Computed values

amorphous In-Ga-Zn oxide (In:Ga:Zn = 2:3:1), O atom (bonded to 2 In and 2 Ga; 3.30 Å from the defect) at interstitial H (charge -1; as a hydroxyl; nearest metals Ga at 2.5 Å, In at 2.5 Å, Ga at 2.6 Å, Ga at 3.0 Å and Ga at 3.0 Å); HSE06 on r2SCAN geometries (remark: such values missed their lab check; a learned potential made the glass; it may ionize in a larger cell; metals trap two of the electrons, and in HSE06 such forms are almost never as stable as charge +1); ¹⁷O quadrupolar coupling constant C_Q 3.83 MHz
the reaction Mo(C6H6)2* → Mo(C6H6)* + C6H6* on Mo(110) precovered with 1.1 C6H6 per nm², 1.75 nm² cell; harmonic transition-state theory on rev-vdW-DF2 (remark: this method missed its lab check on clean surfaces' barriers; the barrier may be too high, as the path starts above the reactants' lowest state; a lower path, on which other bonds change too, may exist; the path may rise further; only an estimate, as no saddle converged; may be too fast, as any rise to the separated fragments isn't counted); log₁₀ of the forward rate constant kf (s⁻¹) at 200 °C -3.7; log₁₀ of the forward rate constant kf (s⁻¹) at 300 °C -1.0; log₁₀ of the forward rate constant kf (s⁻¹) at 400 °C 0.9
gas-phase dissociation IrCp(C2Me2)(CO)⁺ → IrCp(CO)⁺ + MeC≡CMe, C2Me2: 2-butyne; ωB97M-V//ωB97X-D3(BJ) (remark: not checked against measurements); energy change on dissociation at 0 K 2.56 eV
neutral Na atom interacting with a neutral Pt atom in vacuum, unrestricted formalism, lowest electronic state obtained; scalar-relativistic LDA (remark: unlike r2SCAN's); number of excess majority-spin electrons at a distance of 0.7 Å 3
perovskite SrTiO3 with 1 Ga for Ti and 1 Nb for Ti in 8 formula units, lowest arrangement found, stress-free, space group P1, pseudocubic axes a ≤ b ≤ c; r2SCAN+rVV10 (remark: not checked against measurements); a 3.901 Å; b 3.901 Å; c-axis length 3.922 Å; cell volume divided by the number of formula units 59.67 Å3; mean interoctahedral B–X–B bond angle 172.4 deg
rearranged form of bare β-Ga2O3(010), after replacing 2.9 O per nm² by 2 Cl each, reaction O(surface) + Cl2(g) → 2 Cl(surface) + 1/2 O2(g), 1.37 nm² cell; HSE06//r2SCAN+rVV10 (remark: not checked against measurements; a rebuilt layer, which a real surface needn't reach); coverage-averaged reaction energy, 0 → this coverage -1.46 eV
In-Ga-Zn oxide (amorphous, 5:1:6 metal atomic ratio), O atom (neighbours Zn at 1.93 Å (which has 4 O), In at 2.07 Å (5 O), In at 2.12 Å (5 O)), undefected host, quenched structure no. 4, broadening width 1 eV, energies corrected to reproduce the experimental peak in ZnO; LAK with a full core hole on r2SCAN geometries (remark: not checked against measurements; a learned potential made the glass); O K-edge absorption cross section at the 1st of 3 peaks 0.89 Mb; peak absorption cross section at the oxygen K edge (2nd peak out of 3) 0.75 Mb; σ_peak (O K-edge XAS, peak 3 of 3) 0.43 Mb
bixbyite In2O3 (Ia-3), Al on In's site, S6-symmetric In site, charge +2; HSE06 (partly with r2SCAN force constants) + T-matrix (remark: not checked against measurements; the defect's scattering is probably a little low; a weak resonance can come from the cell's size; rough, as an atom is too loosely held to be harmonic); phonon-scattering resonance frequency f_res 0.91 THz